{"compound": "ordered Ge0.25Si0.75", "space_group": "P-4m2", "system": "Pt_i defect, chemically ordered alloy", "method": "DD-RSH-CAM", "closest platinum–silicon distance, charge state 0 [angstrom]": 2.35}